Simulation summary

* Al1 Co1 Ni1 Ti1 [P4/nmm, no. 129]: HISS (remark: doubtful: it includes the strain energy of another functional's geometry) energy per atom referenced to the F-43m atomic arrangement 442.8 meV per atom
* Au8 Rh1 [I4/mmm, no. 139], -1.5% axial strain in the [001] direction: PBEsol atomic volume 16.6 A^3/atom
* C4 V4 Zr1 [I4/m, no. 87]: r2SCAN ΔHf -0.69 eV/atom
* Cu2 Sn1 Te3 [Imm2, no. 44]: PBEsol density of states within about 0.2 eV of the Fermi energy 0.152 states/eV per atom
* Li3ClI2 [Imm2]: MACE-MPA-0 (machine-learned potential) bulk elastic modulus 19 GPa
* InAlPSb [P-4m2]: PET-OMAD-S (machine-learned potential) c44 34.49 GPa, Poisson's ratio (Hill) 0.297, empirically predicted hardness HV 4.076 GPa, aggregate compressional wave velocity VP 4.537 km s⁻¹, transverse sound velocity vt of the polycrystalline aggregate 2.438 km s⁻¹, elastic-constant Debye temperature TD 270.4 K
* Mg2AgGaSeO3 [Cm]: HSE06 me* 0.23 mₑ
* Mn2CoAl [F-43m], +0.75% biaxial strain in the (110) plane: r2SCAN max. atomic spin moment ms 3.627 μB, strain energy per atom 1.283 meV per atom, average in-plane stress (tensile positive) 2.229 GPa